Ag1 I4 Li3 in Pc
functional: MACE-MPA-0 (machine-learned potential)
enthalpy of formation: -1.12 eV atom⁻¹

Ca2 Pt1 Rh1 Si2 in P2₁/m
functional: DFT-PBEsol
volume: 19.3 Å3/atom

Mg1 Se2 Te4 Zn5 in P3m1, uniaxial [11̄00] strain of +0.75%
functional: PET-OMat-S (machine-learned potential)
volume: 28.4 Å3/atom

Fe1 Pd7 in I4/mmm
functional: hybrid DFT (HSE06)
electronic density of states near the Fermi level (within about 0.2 eV): 0.483 states/eV per atom
spin polarization P close to the Fermi level: -58.26 %
maximum local spin moment: 3.847 μB

S3 Se2 Te1 Zr3 in Cm, under biaxial strain of -3% in the (001) plane
functional: r2SCAN+D3(BJ)
maximum distance from Se to its first-shell neighbors: 2.693 Å
strain perpendicular to the (001) plane: 1.610 %

B8 magnesium telluride
functional: DFT (LDA)
mh* (harmonic average over directions): 0.283 mₑ

Ga1 Ni2 Ti1 in P4/mmm, biaxially strained by +1.6% in the (001) plane, cell otherwise fixed
functional: hybrid DFT (HSE06)
calculated band gap: 0.00 eV

Ag5Si2 in P-1
functional: DFT-PBEsol
volume: 16.1 Å3/atom

Sn2GeSeTe2 in P3m1
functional: PET-MAD-S 1.6 (machine-learned potential)
frequency of the lowest Γ-point optical mode (negative values denote imaginary frequencies): 26.71 cm-1

Ag6ZnGa in P-6m2, at 6 GPa
functional: DFT (r2SCAN)
relative change in volume ΔV/V0: -5.000 %

Pb5SiC4 in Cm
functional: DFT-PBEsol
electronic density of states near the Fermi level (within about 0.2 eV): 0.383 states/eV per atom

Cu2 Mo1 Se4 in I4̄2m
functional: DFT (LDA)
remark: without LO-TO splitting
maximum zone-center phonon frequency (no LO-TO splitting): 341 cm-1

Pt8 Sn1 in I4/mmm
functional: PET-OMat-S (machine-learned potential)
volume: 16.0 Å3/atom

C1 Ge3 Si2 in P3m1
functional: DFT (r2SCAN)
enthalpy of formation: 0.39 eV atom⁻¹

I2 Sr2 Te1 in R3̄m
functional: BEEF-vdW
volume: 45.6 Å3/atom

Mo3Pt3Co2 in Pmm2, on the lattice of Mo3Ru3Co2
functional: DFT-PBEsol
electronic density of states near the Fermi level (within about 0.2 eV): 0.964 states/eV per atom
spin polarization P close to the Fermi level: -10.05 %
maximum local spin moment: 1.247 μB